{"formula": "an O vacancy near the interface of amorphous Al2O3 on amorphous SiO2", "case": "3.1 Å into the amorphous SiO2 from interface 1, at a site bonded to 2 Si", "xc": "r2SCAN meta-GGA", "remark": "one site in one model; a metastable level in HSE06; includes a wider rearrangement of the stack; the same calculation in HSE06 missed its lab check", "transition level above valence band of amorphous Al2O3 (+2/+1) [eV]": 1.63, "transition level above valence band of amorphous Al2O3 (+1/0) [eV]": 0.54}